r2SCAN+D4 predicts that AcCuOTe [P4/nmm] (+2% biaxial strain in the (001) plane) has a static dielectric constant of 18.0.

r2SCAN+D3(BJ)-ATM predicts that Na2Be2AsP [Imma] has a static dielectric constant of 12.0.